compound, space group, functional, remark, formation energy from the elements [eV per atom]
AlB₂P₂As, No. 44, MACE-MPA-0 (machine-learned potential), -, -0.20
La₂CoRhSi₆, No. 38, LDA, doubtful: it includes the strain energy of another functional's geometry, -0.83
LaGaSi₂, No. 164, HSE06, -, -0.51
MoPdZn₂, No. 123, r2SCAN, -, -0.17
KHClI, No. 6, r2SCAN, -, -1.18
CsRbHOI, No. 8, LDA, doubtful: it includes the strain energy of another functional's geometry, -1.61
Fe2Ta2Te5Se, Pm, rVV10, -, -0.22
lithium hexachlorozirconate, No. 148, LDA, -, -2.04